Calculated properties

According to rev-vdW-DF2, the reaction BHBr* → BH* + Br* on Mo(110) has a r(B···Br) of the scissile bond in the transition structure of 2.15 Å, a rigid-slab imaginary frequency at the first-order saddle point, given as a positive number of 30 cm^-1, a net charge on the adsorbate at the saddle point (Bader partitioning) of -0.82 e and a ΔE<sub>ZPE</sub>‡ for the forward reaction of -0.02 eV.